Computed values

1. TlAgF₂ (R-3m): r2SCAN shear modulus 8 GPa, Young's modulus 23 GPa
2. BaIrIn4 (Pmma): r2SCAN formation energy -0.48 eV per atom
3. Ni₃CrO₄(SO₄)₂ (P-1): r²SCAN+rVV10 shear modulus 60 GPa, Young's modulus 150 GPa
4. Li₄Zn₂InSbS₈ (C2): HSE06 calculated band gap 2.29 eV
5. CdTa₂O₆ (P4₂/mnm): HSE06 calculated band gap 4.27 eV
6. LuScO₂ (R-3m): r2SCAN density 6.60 g/cm³, energy above competing phases 79 meV/atom, cohesive energy 6.65 eV/atom, states at Fermi level 0.18 per eV per atom
7. SmYV₂O₆ (P2₁/m): r2SCAN shear modulus 80 GPa, Young's modulus 210 GPa
8. ScPt₄ (P4/m): r2SCAN magnetic moment 0.00 μB per atom